Mo3Ti [Cmmm], (100) surface, slab thickness = 9.4 Å
functional: r²SCAN
electron work function: 3.71 eV

Hf2VC3 [I4/mmm], (110) surface, 9.0 Å film
functional: HSE06
electron work function: 3.68 eV

Zn4YCa [Immm], (100) surface, slab thickness = 8.8 Å
functional: HSE06
electron work function: 3.63 eV

CoLa3 [Pnma], (001) surface, slab thickness = 16.2 Å
functional: GGA-PBEsol
electron work function: 2.62 eV

TiZrAs [I4/mmm], (100) surface, slab thickness = 5.6 Å
functional: HSE06
electron work function: 3.69 eV

LaMg4Ca3 [P4/mmm], (110) surface, slab thickness = 8.3 Å
functional: r2SCAN+SOC
electron work function: 3.18 eV

Zn2Au4YMg, slab cut parallel to the (11-20) plane, roughly 9 Å in thickness, outermost Au sites occupied by Ag
functional: GGA-PBEsol
electron work function: 4.06 eV

InPtSr [P213], (001) surface, slab thickness = 10.5 Å
functional: HSE06
electron work function: 3.53 eV

AgCu5 [Amm2], (010) surface, 5.3 Å film
functional: r2SCAN+D3(BJ)
electron work function: 4.41 eV

Ti2VSi2Ge [Cmmm], (010) surface, 12.8 Å film
functional: HSE06
electron work function: 3.78 eV

ZnRuBaP, slab cut parallel to the (100) plane, ~8 Å thick, indexed on the ordered crystal's axes
functional: TASK
electron work function: 2.19 eV

InZnSr4 [P4/mmm], (110) surface, slab thickness = 11.2 Å
functional: HSE06
electron work function: 2.72 eV

MoNi5 [Cmmm], (100) surface, 5.3 Å film
functional: r²SCAN
electron work function: 4.74 eV

Nb7Rh6 [R-3m], (10-11) surface, 4.4 Å film
functional: r2SCAN+SOC
electron work function: 4.10 eV

BiYLaTe [R3m], (11-20) surface, slab thickness = 9.0 Å
functional: LDA
electron work function: 3.61 eV

VTiN [P4/nmm], (100) surface, slab thickness = 7.5 Å
functional: rVV10
electron work function: 3.79 eV

Zn2Ti3N [P4132], (001) surface, slab thickness = 5.1 Å
functional: r²SCAN
electron work function: 3.71 eV

Zr6VGa2, (10-10) film, about 13 Å thick (on the ordered crystal's own axes), with In for the outermost Ga
functional: GGA-PBEsol
electron work function: 3.91 eV

GaTi3 [Pm-3m], (111) surface, slab thickness = 13.7 Å
functional: r2SCAN+SOC
electron work function: 4.30 eV

RuWV, slab cut parallel to the (100) plane, ~8 Å thick
functional: LDA
electron work function: 3.77 eV

BaPdSiGe2 [I4mm], (100) surface, 4.5 Å film
functional: LDA
electron work function: 3.82 eV

NiPdFe2 [I4/mmm], (100) surface, slab thickness = 9.0 Å
functional: HSE06
remark: doubtful: the cells may be in different spin or electronic states, so their differences needn't come from the stated change
electron work function: 4.39 eV

PdSrP [I41md], (100) surface, slab thickness = 6.3 Å
functional: MS1
electron work function: 3.49 eV

NbNi2Te2Se [P21/m], sheet, 2 layers
functional: r2SCAN+D3(BJ)
electron work function: 4.78 eV